Calculated properties

At the r2SCAN level, RbKCoH5 [Imma, No. 74] shows a mass density of 2.58 g/cc, a ΔE vs. competing phases of 65 meV per atom and an E_coh per atom of 2.44 eV per atom.
According to r2SCAN+rVV10, ThNCl [P4/nmm, No. 129] has a mass density of 8.10 g/cc, a ΔE vs. competing phases of -327 meV per atom and an E_coh per atom of 6.67 eV per atom.
At the r2SCAN+rVV10 level, Tl3VS4 [I-43m] shows a mass density of 6.23 g/cc, a ΔE vs. competing phases of -82 meV per atom and an E_coh per atom of 3.76 eV per atom. Measurements on it find a density of 6.24 g/cm³ (cubic).
At the PBEsol level, LaRuGe3 [I4mm, No. 107] shows a mass density of 7.82 g/cc and a density of states at the Fermi level of 0.40 per eV per atom.
According to r2SCAN, La5MgPdCu [Amm2, No. 38] has a mass density of 6.25 g/cc, a ΔE vs. competing phases of 52 meV per atom, an E_coh per atom of 3.92 eV per atom and a density of states at the Fermi level of 1.08 per eV per atom.
At the r2SCAN level, ZrBe2 [P63/mmc, No. 194] shows a mass density of 4.43 g/cc, an E_coh per atom of 4.62 eV per atom and a density of states at the Fermi level of 0.254 per eV per atom. Experimentally, ZrBe2 (P6/mmm) has a density of 4.429 g/cm³ (X-ray density).
According to r2SCAN+rVV10, BaBiO2I [Cmcm, No. 63] has a mass density of 6.76 g/cc, a ΔE vs. competing phases of -82 meV per atom and an E_coh per atom of 4.45 eV per atom.
At the r2SCAN level, LiPdCu4 [P4/mmm, No. 123] shows a mass density of 8.44 g/cc, a ΔE vs. competing phases of 5 meV per atom, an E_coh per atom of 3.68 eV per atom and a density of states at the Fermi level of 0.27 per eV per atom.
At the r2SCAN level, wurtzite InSb [P63mc, No. 186] (spin polarisation off) shows a mass density of 5.58 g/cc and an E_coh per atom of 2.71 eV per atom. Experimentally, InSb (zincblende, F-43m) has a density of 5780 kg/m³ (298 K) and a cohesive energy of 2.8 eV per atom.
According to r2SCAN, ScTaC2 [Fd-3m, No. 227] has a mass density of 8.87 g/cc, a ΔE vs. competing phases of -37 meV per atom, an E_coh per atom of 7.63 eV per atom and a density of states at the Fermi level of 0.13 per eV per atom.
According to r2SCAN+rVV10, NaBaLaI3Br3 [P-6] has a mass density of 5.13 g/cc and a ΔE vs. competing phases of 20 meV per atom.
At the r2SCAN+D4 level, HgNbO3 [P-1, No. 2] shows a mass density of 7.52 g/cc and a ΔE vs. competing phases of 49 meV per atom.